DFT results

We ran rev-vdW-DF2 on Hf2PtS2Te3Se (space group Cm) (remark: doubtful: the cell and its end members may not have kept one structure) and found that its ΔE_mix vs. Cm Hf2PtS2Se4 and Cm Hf2PtS2Te4 is 46.68 meV/atom.